Task: estimate the r2SCAN with spin–orbit coupling result for Ba<sub>2</sub>AlTe<sub>4</sub> (space group P2<sub>1</sub>/m) (remark: The undoped crystal's own electrons and holes change the coefficient by 10 μV/K or more up to 10²⁰ per cm³ at 300 K, up to 10²¹ at 600 K and up to 10²¹ at 900 K, and the second set's often at heavier doping and lower temperature too. Those values, of which some even have their sign reversed, hang on the overlap, and on giving electrons and holes the same relaxation time. r2SCAN can close a real gap. HSE06 gives these bands no gap).
Answer: undoped Seebeck coefficient (third, 300 K) -9 μV/K, undoped Seebeck coefficient (third, 600 K) 18 μV/K and undoped Seebeck coefficient (third, 900 K) 47 μV/K

Q: What does r2SCAN+U give for MnSeO<sub>4</sub> (manganese(II) selenate) (space group Pnma)?
A: The mean on site force constant (Mn) is 128 N/m, the mean on site force constant (Se) is 930 N/m and the mean on site force constant (O) is 257 N/m.

Task: estimate the HSE06 result for GeAs<sub>4</sub>Se<sub>8</sub> (space group F-43m).
Answer: electronic permittivity 12.9, refractive index 3.59, birefringence 0.000, reflectance below the gap 0.318 and electronic polarisability 63.0 Å³ per formula unit

Q: What does HSE06 give for CrNbF<sub>6</sub> (space group P-1)?
A: The electronic permittivity is 2.44, the refractive index is 1.56, the birefringence is 0.069, the reflectance below the gap is 0.048 and the electronic polarisability is 8.95 Å³ per formula unit.

Q: What does r²SCAN give for CrB-type nickel monoboride (temp. 600 K)?
A: The cubic forces at classical thermal displacements percent of harmonic is 23, the four phonon percent of heat carrying phonons scattering is 17 and the tunnelling percent of conductivity is 2.

Task: estimate the r2SCAN+rVV10 result for Rb<sub>2</sub>SnAs<sub>2</sub> (space group Ibam).
Answer: mean on site force constant (Rb) 24 N/m, mean on site force constant (Sn) 166 N/m and mean on site force constant (As) 92 N/m

Q: What does r²SCAN give for Zr<sub>3</sub>Ni<sub>20</sub>B<sub>6</sub> (space group Fm-3m)?
A: The vibrational free energy (50 K) is 49 meV/atom, the vibrational free energy (100 K) is 47 meV/atom, the vibrational free energy (200 K) is 36 meV/atom, the vibrational free energy (298 K) is 15 meV/atom, the vibrational free energy (600 K) is -87 meV/atom and the vibrational free energy (1000 K) is -280 meV/atom.

Task: estimate the r2SCAN with spin–orbit coupling result for holes in the valence band of half-Heusler HfIrSb.
Answer: Seebeck coefficient at 600 K (doping 1e+18 per cm³) 592 μV/K, Seebeck coefficient at 600 K (doping 1e+19 per cm³) 395 μV/K, Seebeck coefficient at 600 K (doping 1e+20 per cm³) 210 μV/K and Seebeck coefficient at 600 K (doping 1e+21 per cm³) 87 μV/K

Task: estimate the r2SCAN with spin–orbit coupling result for Ag2BeSnSe4 (space group I-42m) (remark: The undoped crystal's own electrons and holes change the coefficient by 10 μV/K or more up to 10¹⁸ per cm³ at 300 K, up to 10¹⁹ at 600 K and up to 10²⁰ at 900 K, and the second set's often at heavier doping and lower temperature too. Those values, of which some even have their sign reversed, hang on the gap, and on giving electrons and holes the same relaxation time. r2SCAN usually makes a gap too narrow. HSE06 gives these bands a gap of 0.64 eV).
Answer: undoped carriers of each sign (300 K) 2e+17 per cm³, undoped carriers of each sign (600 K) 3.5e+18 per cm³ and undoped carriers of each sign (900 K) 1.6e+19 per cm³

Task: estimate the HSE06 with spin–orbit coupling result for holes in LaTaON2 (space group Fmmm).
Answer: Seebeck coefficient at 600 K (doping 1e+18 per cm³) 711 μV/K, Seebeck coefficient at 600 K (doping 1e+19 per cm³) 512 μV/K, Seebeck coefficient at 600 K (doping 1e+20 per cm³) 315 μV/K and Seebeck coefficient at 600 K (doping 1e+21 per cm³) 132 μV/K

Task: estimate the r²SCAN result for La2N2Te (space group C2/c).
Answer: strongest infrared line 297 cm-1, strongest infrared line's intensity 1216 km/mol, total infrared intensity 4605 km/mol and highest polar longitudinal frequency 494 cm-1

Task: estimate the r2SCAN with spin–orbit coupling result for electrons in BaP4Te2 (space group Pnma).
Answer: highest power factor over relaxation time (300 K) 6.4 ×10¹⁰ W/(m K² s), highest power factor over relaxation time (600 K) 16 ×10¹⁰ W/(m K² s) and highest power factor over relaxation time (900 K) 23 ×10¹⁰ W/(m K² s)

Q: What does r²SCAN give for Ba<sub>3</sub>SiO<sub>5</sub> (tribarium silicate) (space group I4/mcm)?
A: The band edge's slope at 300 K (valence edge at a fixed lattice) is 0.46 meV/K, the band edge's zero point shift (valence edge at a fixed lattice) is 240 meV and the band edge's shift at 300 K (valence edge at a fixed lattice) is 324 meV.

Q: What does r²SCAN give for BaCrSe2F (space group P21/m) (at 300 K)?
A: The frequency below which heat is carried (50%) is 42 cm-1 and the frequency below which heat is carried (90%) is 127 cm-1.

Task: estimate the r²SCAN result for NH<sub>4</sub>LiBeF<sub>4</sub> (space group Pna2<sub>1</sub>) (remark: signs depend on the cell's orientation).
Answer: piezoelectric strain coefficient (d15) 5.3 pC/N, piezoelectric strain coefficient (d24) 17.7 pC/N, piezoelectric strain coefficient (d31) 2.0 pC/N, piezoelectric strain coefficient (d32) 10.0 pC/N and piezoelectric strain coefficient (d33) -5.9 pC/N

Q: What does r²SCAN give for α-copper(II) diphosphate?
A: The highest mode slope is 1.9 cm-1/GPa, the highest mode Gruneisen parameter is 0.11 and the bulk modulus is 69 GPa.